According to HSE06 (partly with r2SCAN force constants) + T-matrix, Cl on C's site in 4H-SiC in P63mc (4H polytype, hexagonal (h) C site, charge +3) (remark: not checked against measurements; the defect's scattering is probably a little low; a weak resonance can come from the cell's size; from a small supercell, whose images affect the defect strongly) has a phonon-scattering resonance frequency f_res of 6.6 THz.
At the PBEsol (partly with r2SCAN force constants) + T-matrix level, Ce on a lattice site in C (carbon) in No. 227 (defect charge of +2) (remark: not checked against measurements; from a small supercell, whose images affect the defect strongly) shows a phonon-scattering resonance frequency f_res of 4.9 THz.
According to r2SCAN + T-matrix, Sb replacing Al in wurtzite aluminum nitride in No. 186 (defect charge of +2) (remark: not checked against measurements; the defect's scattering is probably a little low; a weak resonance can come from the cell's size) has a phonon-scattering resonance frequency f_res of 4.2 THz.